We ran B3LYP-D4/C-PCM with no outer waters on [Ba(H₂PO₄)(H₂O)₈]⁺ in aqueous solution (tricapped trigonal prismatic, singlet, ligand bound by 1 phosphoryl O, protonated at phosphoryl O ×2; ligand, in any protonation state: phosphate) and found that its bond length from Ba to the ligand's phosphoryl O is 2.791 Å, its minimum Ba–O(H2O) bond distance is 2.824 Å and its longest Ba–O(aqua) distance is 3.005 Å.